Al2 C4 Nb3 Ti3 [#156], +1.5% equibiaxial strain in (0001); r²SCAN; density of states N(E) averaged over approximately EF ± 0.4 eV: 0.312 states/eV per atom
LaPrZn6Si4 [P6/mmm], -1.2% biaxial strain in the (0001) plane; GGA-PBEsol (remark: doubtful); density of states N(E) averaged over approximately EF ± 0.4 eV: 0.889 states/eV per atom; strain energy Es: 1.611 meV per atom
Ge2 Pb8 Si1 Sn1 [#139]; LDA; density of states N(E) averaged over approximately EF ± 0.4 eV: 0.406 states/eV per atom
Co7 Pd6 Pt1 [#123], P = 16 GPa; vdW-DF2; density of states N(E) averaged over approximately EF ± 0.4 eV: 1.110 states/eV per atom; spin polarisation of the electronic states near the Fermi level: -71.68 %; maximum atom-resolved spin moment: 1.765 Bohr magnetons
Co2 Ni3 Si10 [#139], -2.25% biaxial strain in (001), no Poisson relaxation; GGA-PBEsol; density of states N(E) averaged over approximately EF ± 0.4 eV: 0.157 states/eV per atom; strain energy Es: 16.73 meV per atom; ⟨σ∥⟩ (tension positive): -9.925 GPa
Hf1 Nb1 O8 Ta2 [#44], +1.6% biaxial strain in (100), no Poisson relaxation; GGA-PBE; density of states N(E) averaged over approximately EF ± 0.4 eV: 0.395 states/eV per atom; strain energy Es: 10.55 meV per atom; ⟨σ∥⟩ (tension positive): 8.514 GPa
Pt4 Se4 Te6 Ti1 [#156], +2.4% biaxial strain in (0001), no Poisson relaxation; LDA (remark: doubtful); density of states N(E) averaged over approximately EF ± 0.4 eV: 0.406 states/eV per atom
Pd1 Si2 Ti1 [#26], +1% equibiaxial strain in (010); GGA-PBE; density of states N(E) averaged over approximately EF ± 0.4 eV: 0.551 states/eV per atom; strain energy Es: 1.438 meV per atom; ⟨σ∥⟩ (tension positive): 1.462 GPa
Hf3 Si8 Ti4 Zr1 [#6]; r2SCAN+SOC (remark: doubtful: the average over energy may be far from the value at the Fermi level itself, and can even change the other way); density of states N(E) averaged over approximately EF ± 0.4 eV: 0.327 states/eV per atom
Ge3 Nb1 Si7 W4 [#8]; GGA-PBEsol; density of states N(E) averaged over approximately EF ± 0.4 eV: 0.246 states/eV per atom
Chevrel-phase Mo6InSe8 [R-3]; GFN1-xTB (tight binding); density of states N(E) averaged over approximately EF ± 0.4 eV: 0.752 states/eV per atom
C7 Hf6 Ta1 [#166]; r²SCAN; density of states N(E) averaged over approximately EF ± 0.4 eV: 0.165 states/eV per atom
Co12 Hf2 P7 [#174], ISPIN = 1; LDA (remark: doubtful); density of states N(E) averaged over approximately EF ± 0.4 eV: 0.834 states/eV per atom
O8 Ti3 W1 [#65]; GGA-PBEsol; density of states N(E) averaged over approximately EF ± 0.4 eV: 0.488 states/eV per atom
Ru11Rh [Pmm2]; GGA-PBE; density of states N(E) averaged over approximately EF ± 0.4 eV: 0.886 states/eV per atom
As1 B1 Ga1 Sb1 [#156]; r²SCAN; density of states N(E) averaged over approximately EF ± 0.4 eV: 0.073 states/eV per atom
As3 Ga2 In4 Sb3 [#38], [100]–[010] shear strain: +2.25%; GGA-PBE; density of states N(E) averaged over approximately EF ± 0.4 eV: 0.326 states/eV per atom; strain energy Es: 1.199 meV per atom; shearing stress: 0.648 GPa
Cd1 Fe1 Te2 [#115], +3% biaxial strain in (001), no Poisson relaxation; GGA-PBE (remark: doubtful); density of states N(E) averaged over approximately EF ± 0.4 eV: 0.701 states/eV per atom; strain energy Es: 13.55 meV per atom
ordered MoSe₀.₅Te₁.₅ [#6], +2% biaxial strain in (001), no Poisson relaxation; LDA; density of states N(E) averaged over approximately EF ± 0.4 eV: 0.376 states/eV per atom; strain energy Es: 11.16 meV per atom; ⟨σ∥⟩ (tension positive): 3.623 GPa
TaNbC2 [Cm], -0.5% uniaxial strain along [001]; GGA-PBE; density of states N(E) averaged over approximately EF ± 0.4 eV: 0.328 states/eV per atom
Ag1 Al1 Pt2 W12 [#10]; GGA-PBE; density of states N(E) averaged over approximately EF ± 0.4 eV: 0.721 states/eV per atom
Ba1 O6 Ru2 Sr1 [#51], Pmma chemical order, 33% hetero-pairs; GGA-PBE; density of states N(E) averaged over approximately EF ± 0.4 eV: 0.528 states/eV per atom; spin polarisation of the electronic states near the Fermi level: -13.94 %; maximum atom-resolved spin moment: 1.171 Bohr magnetons
Ge5 Pb6 Sn1 [#156]; revPBE; density of states N(E) averaged over approximately EF ± 0.4 eV: 0.500 states/eV per atom
L10 CoPt [P4/mmm], no spin; GGA-PBEsol; density of states N(E) averaged over approximately EF ± 0.4 eV: 2.099 states/eV per atom